First-principles data

adsorbate-free β-Si₃N₄(10-10), surface N atom (bonded to 2 Si, and to Zr of the adsorbate; level with the adsorbate-free surface's top heavy atom; one of 2 alike) beside reacted ZrCl4 (split into Cl2Zr (on N and Si) and 2 × Cl (on Si)), coverage 0.76 per nm²; r2SCAN+rVV10 (remark: other products may be lower); shortest bond length N-Si 1.73 Å; longest bond length N-Si 1.74 Å; bond length N-Zr (to the adsorbate) 2.01 Å